Task: estimate the r²SCAN result for Dy5Lu3Os2Al2 [F-43m].
Answer: elastic shear modulus 26 GPa and Young's modulus 70 GPa

Q: What does r²SCAN+rVV10 give for KRhP2O7 [P21/c]?
A: The elastic shear modulus is 47 GPa and the Young's modulus is 115 GPa.

Q: What does r²SCAN give for YCo2Si3 [P-3m1]?
A: The elastic shear modulus is 77 GPa and the Young's modulus is 196 GPa.

Task: estimate the r²SCAN result for HfIrSi [Pnma].
Answer: elastic shear modulus 124 GPa and Young's modulus 314 GPa

Task: estimate the GGA-PBEsol result for A15 V3Sb [Pm-3n].
Answer: elastic shear modulus 88 GPa and Young's modulus 228 GPa

Task: estimate the r²SCAN result for RbCa3Ge4 [Pmmn].
Answer: elastic shear modulus 23 GPa and Young's modulus 56 GPa

Task: estimate the r²SCAN+U result for CaMn2O4 [Fdd2].
Answer: elastic shear modulus 50 GPa and Young's modulus 129 GPa

Task: estimate the r²SCAN result for CsNb3O6 [P63/mcm].
Answer: elastic shear modulus 38 GPa and Young's modulus 99 GPa

Task: estimate the r²SCAN result for ScW3B4 [Amm2].
Answer: elastic shear modulus 214 GPa and Young's modulus 517 GPa

Task: estimate the r²SCAN+rVV10 result for CaCdGe2N4 [I-4].
Answer: elastic shear modulus 57 GPa and Young's modulus 151 GPa

Task: estimate the r²SCAN result for Ni16CuGa7Al8 [Cmm2].
Answer: elastic shear modulus 61 GPa and Young's modulus 164 GPa

Q: What does r²SCAN give for Nd2Ti2O7 pyrochlore?
A: The elastic shear modulus is 103 GPa and the Young's modulus is 264 GPa.

Q: What does GGA-PBEsol give for Ti7In2Ga2B8 [Pmn21]?
A: The elastic shear modulus is 101 GPa and the Young's modulus is 251 GPa.

Task: estimate the r²SCAN result for NaPt8 [P-3m1].
Answer: elastic shear modulus 74 GPa and Young's modulus 200 GPa

Task: estimate the r²SCAN result for Mg2TlSn2As5 [C2].
Answer: elastic shear modulus 24 GPa and Young's modulus 61 GPa

Task: estimate the r²SCAN+rVV10 result for wurtzite CdS [P63mc].
Answer: elastic shear modulus 16 GPa and Young's modulus 44 GPa
Measurements on it find a shear modulus of 15 GPa (hexagonal, 293 K, polycrystal average from single-crystal data) and a Young's modulus of 42 GPa (hexagonal, polycrystal, 293 K).

Task: estimate the r²SCAN+rVV10 result for Ti2Ga3N [P-3m1].
Answer: elastic shear modulus 86 GPa and Young's modulus 212 GPa

Task: estimate the r²SCAN+rVV10 result for NaNdSe2 [R-3m].
Answer: elastic shear modulus 27 GPa and Young's modulus 66 GPa

Task: estimate the r²SCAN result for NiIn [Cmcm].
Answer: elastic shear modulus 22.9 GPa and Young's modulus 64.2 GPa

Task: estimate the r²SCAN+rVV10 result for Ba5Ru2O9I2 [P63/mmc].
Answer: elastic shear modulus 24 GPa and Young's modulus 62 GPa

Task: estimate the r²SCAN+rVV10 result for Rb2CuNbTe4 [Fddd].
Answer: elastic shear modulus 6 GPa and Young's modulus 17 GPa

Q: What does r²SCAN give for CaMg3Ni2H8 [P-1]?
A: The elastic shear modulus is 29 GPa and the Young's modulus is 74 GPa.

Q: What does r²SCAN+rVV10 give for Nb2CSe2 [P63mc]?
A: The elastic shear modulus is 45 GPa and the Young's modulus is 111 GPa.

Q: What does r²SCAN+U give for MgFe5O9 [P-1]?
A: The elastic shear modulus is 87 GPa and the Young's modulus is 226 GPa.